DFT results

Crystal; Case; Method; Remark; Result
single N-for-O substitution in a low-density model of amorphous InGaZnO4 at 5.24 g/cm³; at an O site originally bonded to Ga at 1.80 Å, Ga at 1.87 Å, Zn at 1.95 Å; HSE06; "a learned potential made the glass; not checked against measurements, and a related check on crystals missed; one site in one model"; "reaction energy of filling the O vacancy (negative if favourable) (from ½N2, charge 0 when empty and -1 when filled, Fermi level at the conduction band minimum) 0.60 eV; reaction energy of filling the O vacancy (negative if favourable) (from ½N2, charge +2 when empty and -1 when filled, Fermi level at the conduction band minimum) 0.72 eV"
nitrogen substituting for oxygen in amorphous indium gallium zinc oxide (In:Ga:Zn = 2:3:1); at an O site originally bonded to Ga at 1.95 Å, Ga at 2.12 Å, In at 2.13 Å, In at 2.30 Å; HSE06 (relaxed in HSE06); "a learned potential made the glass; not checked against measurements, and a related check on crystals missed; one site in one model"; "reaction energy of filling the O vacancy (negative if favourable) (from ½N2, charge 0 when empty and -1 when filled, Fermi level at the conduction band minimum) -0.33 eV; reaction energy of filling the O vacancy (negative if favourable) (from ½N2, charge +2 when empty and -1 when filled, Fermi level at the conduction band minimum) -0.74 eV"
O-site F in amorphous In-Ga mixed oxide ([In]:[Ga] = 1:1); at an O site originally bonded to Ga at 1.84 Å, Ga at 1.86 Å, In at 2.08 Å; HISS; "a learned potential made the glass; not checked against measurements; one site in one model"; "reaction energy of filling the O vacancy (negative if favourable) (from ½F2, charge 0 when empty and +1 when filled, Fermi level at the conduction band minimum) -4.62 eV; reaction energy of filling the O vacancy (negative if favourable) (from ½F2, charge +2 when empty and +1 when filled, Fermi level at the conduction band minimum) -4.30 eV"
O-site F in amorphous In-Zn mixed oxide ([In]:[Zn] = 1:5); at an O site originally bonded to Zn at 1.98 Å, Zn at 2.01 Å, In at 2.16 Å, In at 2.23 Å; DD-PBE0; "a learned potential made the glass; not checked against measurements; one site in one model"; "reaction energy of filling the O vacancy (negative if favourable) (from ½F2, charge 0 when empty and +1 when filled, Fermi level at the conduction band minimum) -4.35 eV; reaction energy of filling the O vacancy (negative if favourable) (from ½F2, charge +2 when empty and +1 when filled, Fermi level at the conduction band minimum) -5.07 eV"
fluorine substituting for oxygen in amorphous indium gallium zinc oxide (In:Ga:Zn = 1:4:1); at an O site originally bonded to Ga at 1.83 Å, Ga at 1.92 Å, Ga at 2.15 Å; HSE06; "a learned potential made the glass; not checked against measurements; one site in one model"; "reaction energy of filling the O vacancy (negative if favourable) (from ½F2, charge 0 when empty and +1 when filled, Fermi level at the conduction band minimum) -4.03 eV; reaction energy of filling the O vacancy (negative if favourable) (from ½F2, charge +2 when empty and +1 when filled, Fermi level at the conduction band minimum) -4.34 eV"
F on O's site in amorphous In-Ga oxide (In:Ga = 1:2); at an O site originally bonded to Ga at 1.83 Å, In at 2.06 Å, In at 2.15 Å; r2SCAN; "a learned potential made the glass; not checked against measurements; one site in one model"; "reaction energy of filling the O vacancy (negative if favourable) (from ½F2, charge 0 when empty and +1 when filled, Fermi level at the conduction band minimum) -3.89 eV; reaction energy of filling the O vacancy (negative if favourable) (from ½F2, charge +2 when empty and +1 when filled, Fermi level at the conduction band minimum) -3.78 eV"
O-site F in amorphous In-Zn mixed oxide ([In]:[Zn] = 1:1); at an O site originally bonded to Zn at 1.95 Å, In at 2.07 Å, Zn at 2.08 Å, In at 2.14 Å; HSE06 (relaxed in HSE06); "a learned potential made the glass; not checked against measurements; one site in one model"; "reaction energy of filling the O vacancy (negative if favourable) (from ½F2, charge 0 when empty and +1 when filled, Fermi level at the conduction band minimum) -4.38 eV; reaction energy of filling the O vacancy (negative if favourable) (from ½F2, charge +2 when empty and +1 when filled, Fermi level at the conduction band minimum) -4.56 eV"
chlorine substituting for oxygen in amorphous indium gallium zinc oxide (In:Ga:Zn = 4:1:1); at an O site originally bonded to Ga at 2.07 Å, In at 2.18 Å, In at 2.19 Å, In at 2.20 Å; HISS; "a learned potential made the glass; not checked against measurements; one site in one model"; reaction energy of filling the O vacancy (negative if favourable) (from ½Cl2, charge +2 when empty and +1 when filled, Fermi level at the conduction band minimum) -0.80 eV